{"formula": "bare Co(0001) surface", "case": "adsorbed product of the step NH3 → NH2* + H* (NH3 dissociates at a bond to H), coverage 1.19 per nm²", "xc": "r2SCAN on r2SCAN+rVV10 geometries", "remark": "the product may have lower forms", "work function Φ of the adsorbate/substrate system [eV]": 4.50}
{"formula": "TaN(100) (cubic, clean, distorted)", "case": "intact adsorbed Hf(NMe2)4, coverage 0.65 per nm²", "xc": "r2SCAN on r2SCAN+rVV10 geometries", "remark": "the thin slab distorts; the surface is metastable, as it has a lower form", "work function Φ of the adsorbate/substrate system [eV]": 2.42}
{"formula": "CoSi2(111) (bare, Si-Co-Si termination)", "case": "reacted HfI4 (split into HfI3 (on Co and Si) and I (on Co and Si)), coverage 0.91 per nm²", "xc": "r2SCAN on r2SCAN+rVV10 geometries", "remark": "other products may be lower", "work function Φ of the adsorbate/substrate system [eV]": 5.02}
{"formula": "bare Ir(111) surface", "case": "intact adsorbed SiMe2Cl2, coverage 0.98 per nm²", "xc": "r2SCAN on r2SCAN+rVV10 geometries", "remark": "at best metastable, as a reacted form is lower", "work function Φ of the adsorbate/substrate system [eV]": 4.99}